InGaZnO4 (amorphous, low density, 5.24 g/cm³), O atom (bonded to 2 In and 2 Zn; 3.03 Å from the defect) at interstitial H (charge +1; as a hydroxyl; nearest metals Zn at 2.4 Å, Zn at 2.4 Å, In at 2.7 Å, In at 2.7 Å and In at 2.7 Å) by DFT (r2SCAN) (remark: such values missed their lab check; a learned potential made the glass) -> nuclear quadrupole coupling constant C_Q of ¹⁷O 1.65 MHz, EFG asymmetry parameter η 0.17